DFT results

| Crystal | Case | Functional | Remark | Result |
|---|---|---|---|---|
| a-GaZnO (Ga:Zn = 1:5) | Zn atom (bonded to 4 O; 3.93 Å from the defect) (the higher in coupling of 2 such) at an O vacancy holding one H (charge +1; as H on metal; the missing O was bonded to 1 Ga and 3 Zn; nearest metals Zn at 1.7 Å, Zn at 2.1 Å, Zn at 2.2 Å, Ga at 3.0 Å and Zn at 3.4 Å) | HSE06 on r²SCAN geometries | such values missed their lab check; a learned potential made the glass | ⁶⁷Zn quadrupole coupling C_Q (eQV_zz/h) 18.9 MHz |
| amorphous In-Ga-Zn oxide (In:Ga:Zn = 2:1:3) | Zn atom (bonded to 4 O at 1.93 to 2.16 Å) (the higher in coupling of 2 such), defect-free, quenched sample 6 | LAK on r²SCAN geometries | such values missed their lab check; a learned potential made the glass | ⁶⁷Zn quadrupole coupling C_Q (eQV_zz/h) 22.5 MHz |
| amorphous 1:3:6 indium-gallium-zinc oxide | Zn atom (bonded to 4 O; 2.62 Å from the defect) at interstitial H (charge -1; as a hydroxyl; nearest metals Zn at 2.6 Å, Zn at 2.6 Å, Zn at 2.6 Å, Ga at 2.7 Å and Zn at 2.7 Å) | LAK on r²SCAN geometries | such values missed their lab check; a learned potential made the glass; metals trap two of the electrons, and in HSE06 such forms are almost never as stable as charge +1; includes a lasting rearrangement of the glass | ⁶⁷Zn quadrupole coupling C_Q (eQV_zz/h) -24.0 MHz |
| a-GaZnO (Ga:Zn = 1:1) | Zn atom (bonded to 4 O; 3.97 Å from the defect) at an O vacancy holding one H (charge +1; as H on metal; the missing O was bonded to 2 Ga and 1 Zn; nearest metals Ga at 1.5 Å, Ga at 2.1 Å, Zn at 2.3 Å, Ga at 3.3 Å and Ga at 3.4 Å) | LAK on r²SCAN geometries | such values missed their lab check; a learned potential made the glass | ⁶⁷Zn quadrupole coupling C_Q (eQV_zz/h) -26.3 MHz |
| a-InZnO (In:Zn = 1:3) | Zn atom (bonded to 4 O; 3.71 Å from the defect) at an O vacancy (charge +2; the missing O was bonded to 1 In and 3 Zn; nearest metals Zn at 2.4 Å, In at 2.4 Å, Zn at 2.5 Å, Zn at 2.7 Å and Zn at 2.9 Å) | HSE06 on r²SCAN geometries | such values missed their lab check; a learned potential made the glass | ⁶⁷Zn quadrupole coupling C_Q (eQV_zz/h) 17.1 MHz |
| a-InZnO (In:Zn = 1:5) | Zn atom (bonded to 4 O; 3.12 Å from the defect) at an O vacancy holding one H (charge +1; as H on metal; the missing O was bonded to 4 Zn; nearest metals Zn at 1.9 Å, Zn at 2.0 Å, Zn at 2.1 Å, Zn at 3.1 Å and Zn at 3.1 Å) | HSE06 on r²SCAN geometries | such values missed their lab check; a learned potential made the glass | ⁶⁷Zn quadrupole coupling C_Q (eQV_zz/h) 21.7 MHz |
| amorphous 5:1:6 indium-gallium-zinc oxide | Zn atom (bonded to 4 O at 1.88 to 2.09 Å), defect-free, quenched sample 6 | r²SCAN with semicore states | such values missed their lab check; a learned potential made the glass | ⁶⁷Zn quadrupole coupling C_Q (eQV_zz/h) -26.9 MHz |
| amorphous In-Ga-Zn oxide (In:Ga:Zn = 1:1:4) | Zn atom (bonded to 4 O; 3.76 Å from the defect) at interstitial H (charge -1; as a hydroxyl; nearest metals Zn at 2.3 Å, Zn at 2.5 Å, Zn at 2.5 Å, Zn at 2.6 Å and Ga at 2.9 Å) | HSE06 on r²SCAN geometries | such values missed their lab check; a learned potential made the glass; it may ionize in a larger cell; metals trap two of the electrons, and in HSE06 such forms are almost never as stable as charge +1; includes a lasting rearrangement of the glass | ⁶⁷Zn quadrupole coupling C_Q (eQV_zz/h) -21.5 MHz |
| amorphous In-Zn oxide (In:Zn = 2:1) | Zn atom (bonded to 4 O; 3.67 Å from the defect) at two interstitial H from a split H2 (charge 0; as one H on metal and a hydroxyl; the metals nearest to either H are Zn at 1.6 Å, Zn at 2.4 Å, In at 2.5 Å, Zn at 2.6 Å and In at 2.7 Å) | r2SCAN | such values missed their lab check; a learned potential made the glass; the sign means little, as η is near 1 | ⁶⁷Zn quadrupole coupling C_Q (eQV_zz/h) -19.9 MHz; electric-field-gradient (EFG) asymmetry η 0.98 |